Simulation summary

NbSb2 (001) [C2/m]/AlN (10-10) [P63mc] stack, coincidence cell 2 by r2SCAN+rVV10 (remark: this method failed a lab check: work of separation) -> work of separation 2.68 J/m²
WS2 (0001) [P63/mmc]/K2Pt (111) [Fm-3m] interface by r2SCAN+rVV10 with HSE06 band edges -> valence offset (film less substrate) -0.737 eV, conduction offset (film less substrate) -1.06 eV
Al3GaP4 (P-43m) by r²SCAN -> magnetic moment 0.00 μB/atom
SrCl2 (111) [Fm-3m]/PbS (111) [Fm-3m] interface by r2SCAN+rVV10 with HSE06 band edges -> valence offset (film less substrate) -3.91 eV, conduction offset (film less substrate) 2.30 eV